Computed values

AuKH$_{2}$ (R$\bar{3}$m, No. 166) by LDA (remark: doubtful: it relaxed to a cell whose proportions differ from the given one's by over 8%) -> ΔE$_{f}$ -0.2 eV per atom